r²SCAN+D3(BJ) gives a 2D slab of TiGeTe6 [C2/m] (1 layer thick) a mean nearest-neighbour (NN) spacing of 2.782 Å, a distance between the outermost atomic planes of 4.582 Å, a lattice parameter a of 3.917 Å and a unit-cell parameter b of 17.65 Å.
DFT-LDA gives Na2LiRhH6 [Fm-3m] a polycrystalline longitudinal sound velocity of 5.639 km/s, a speed of sound (shear waves, polycrystal) of 3.494 km/s and a Debye temperature from elastic constants of 553.8 K.
r²SCAN predicts that MgBeHg8S4Se6 [C2] has an average volume per atom of 26.4 Å³/atom.
AM05 predicts that Zr2NiZn3 [P6_3/mmc] (remark: doubtful: it includes the strain energy of another functional's geometry) has a ΔE_f of -0.36 eV per atom.